[PBEsol] Cu2LaBaAs2 (P-3m1, #164) (remark: doubtful): Drude plasma energy (along c) = 0.968 eV, resistivity times mean free path, ρλ (along c) = 116.2 10⁻¹⁶ Ω m²
[PBEsol] Hf2GaC (R3m): Drude plasma energy (along c) = 1.722 eV, resistivity times mean free path, ρλ (mean over directions) = 19.81 10⁻¹⁶ Ω m², resistivity times mean free path, ρλ (in the basal plane) = 14.20 10⁻¹⁶ Ω m², resistivity times mean free path, ρλ (along c) = 94.57 10⁻¹⁶ Ω m², energy relative to the P63/mmc structure = 31.65 meV/atom, Poisson's ratio (Hill average) = 0.215
[PBEsol] Zn2PdHf (P4/mmm, #123) (remark: doubtful): Drude plasma energy (along c) = 3.980 eV
[LDA] delafossite CoPtO2 (remark: doubtful): Drude plasma energy (along c) = 0.181 eV, resistivity times mean free path, ρλ (along c) = 9904 10⁻¹⁶ Ω m²
[SG4] GaZrSc2 (P4/mmm, #123) (remark: doubtful): Drude plasma energy (along c) = 2.888 eV
[PBEsol] AlGa2N2P (P3m1, #156) (remark: doubtful): Drude plasma energy (along c) = 1.777 eV
[PBEsol] Zn2CaBaGe2 (P-3m1, #164) (remark: doubtful): Drude plasma energy (along c) = 1.173 eV, resistivity times mean free path, ρλ (along c) = 124.0 10⁻¹⁶ Ω m²
[r2SCAN] Ag2AuPt (P-6m2, #187) (remark: doubtful): Drude plasma energy (along c) = 6.227 eV
[r2SCAN] AuPdCa2P2 (P-6m2, #187) (remark: doubtful: two programs disagree under PBEsol): Drude plasma energy (along c) = 0.191 eV, resistivity times mean free path, ρλ (along c) = 13290 10⁻¹⁶ Ω m²
[r2SCAN] ZnCuAgSr (R3m, #160) (remark: doubtful): Drude plasma energy (along c) = 3.384 eV, resistivity times mean free path, ρλ (along c) = 29.23 10⁻¹⁶ Ω m²
[r2SCAN] AgCu3 (I4/mmm, #139), using the Pd3Ag cell parameters (remark: doubtful): Drude plasma energy (along c) = 8.533 eV
[PBEsol] GaY5 (P4/mmm, #123) (remark: doubtful): Drude plasma energy (along c) = 2.773 eV
[PBEsol] NiRuMo2 (I4/mmm, #139): Drude plasma energy (along c) = 6.012 eV, resistivity times mean free path, ρλ (mean over directions) = 7.569 10⁻¹⁶ Ω m², resistivity times mean free path, ρλ (in the basal plane) = 6.865 10⁻¹⁶ Ω m², resistivity times mean free path, ρλ (along c) = 9.521 10⁻¹⁶ Ω m², energy relative to the P4/mmm structure = 11.77 meV/atom, Poisson's ratio (Hill average) = 0.300
[PBEsol] GaAlPdBa (R3m, #160) (remark: doubtful): Drude plasma energy (along c) = 3.013 eV, resistivity times mean free path, ρλ (along c) = 17.34 10⁻¹⁶ Ω m²
[r2SCAN] Ti2PtN (R-3m) (remark: doubtful): Drude plasma energy (along c) = 2.286 eV
[PBEsol] PtCuMo (I4mm, #107) (remark: doubtful): Drude plasma energy (along c) = 4.231 eV
[r²SCAN+rVV10] Al3AgCu2 (P4/mmm, #123) (remark: doubtful): Drude plasma energy (along c) = 7.364 eV, resistivity times mean free path, ρλ (along c) = 9.606 10⁻¹⁶ Ω m²
[r2SCAN] GaZnAgSr (R3m, #160), using the SrPdZnGa cell parameters (remark: doubtful): Drude plasma energy (along c) = 2.926 eV, resistivity times mean free path, ρλ (along c) = 38.08 10⁻¹⁶ Ω m²
[r2SCAN] AuCuPdTi (I-4m2, #119): Drude plasma energy (along c) = 2.470 eV, resistivity times mean free path, ρλ (mean over directions) = 14.44 10⁻¹⁶ Ω m², resistivity times mean free path, ρλ (in the basal plane) = 11.13 10⁻¹⁶ Ω m², resistivity times mean free path, ρλ (along c) = 35.61 10⁻¹⁶ Ω m²
[PBEsol] GaNiTi2 (P4/mmm, #123), using the Sc2NiGa cell parameters (remark: doubtful: two programs disagree under PBEsol): Drude plasma energy (along c) = 2.768 eV
[PBEsol] CaHfSb (P4/nmm) (remark: doubtful): Drude plasma energy (along c) = 0.941 eV, resistivity times mean free path, ρλ (along c) = 316.5 10⁻¹⁶ Ω m²
[r2SCAN] ZnCuPdSr (R3m, #160) (remark: doubtful): Drude plasma energy (along c) = 2.991 eV, resistivity times mean free path, ρλ (along c) = 31.45 10⁻¹⁶ Ω m²
[r2SCAN] HfNi2Cu (I-4m2) (remark: doubtful): Drude plasma energy (along c) = 3.573 eV
[PBEsol] Ga2CaSi2 (P-3m1, #164) (remark: doubtful): Drude plasma energy (along c) = 2.653 eV
[r2SCAN] ZnNi2V (P4/mmm, #123), using the VRu2Zn cell parameters: Drude plasma energy (along c) = 3.257 eV, resistivity times mean free path, ρλ (mean over directions) = 13.30 10⁻¹⁶ Ω m², resistivity times mean free path, ρλ (in the basal plane) = 11.43 10⁻¹⁶ Ω m², resistivity times mean free path, ρλ (along c) = 19.78 10⁻¹⁶ Ω m²
[PBEsol] V2Ga (I4/mmm), on the lattice of V2Al (remark: doubtful): Drude plasma energy (along c) = 1.950 eV
[r2SCAN] NbZrSe4 (I-4m2, #119), uniaxially strained by -1.5% along [001], zero transverse strain (remark: doubtful): Drude plasma energy (along c) = 1.787 eV
[r2SCAN] SnLu2N (R-3m, #166) (remark: doubtful): Drude plasma energy (along c) = 2.305 eV, resistivity times mean free path, ρλ (along c) = 55.68 10⁻¹⁶ Ω m²
[PBEsol] CuSr2Ge (R3m, #160) (remark: doubtful): Drude plasma energy (along c) = 0.770 eV, resistivity times mean free path, ρλ (along c) = 139.7 10⁻¹⁶ Ω m²
[PBEsol] ZnCuIrSr (R3m, #160) (remark: doubtful): Drude plasma energy (along c) = 2.655 eV, resistivity times mean free path, ρλ (along c) = 40.07 10⁻¹⁶ Ω m²
[r2SCAN] La3Ge (I4/mmm, #139), using the La3Sn cell parameters (remark: doubtful): Drude plasma energy (along c) = 3.840 eV
[r2SCAN] ditantalum silicide (P4/nmm, #129) (remark: doubtful): Drude plasma energy (along c) = 3.787 eV, resistivity times mean free path, ρλ (along c) = 17.59 10⁻¹⁶ Ω m²